1. Heusler LiAg2Sn [Fm-3m], In substituting for Sn, 1 in 8: DFT (r2SCAN) substitution energy -0.2 eV
2. Sb4STe5 [P1], Cl substituting for Te (site 3 of 5), 1 in 15: PBE+D3(BJ) substitution energy -0.3 eV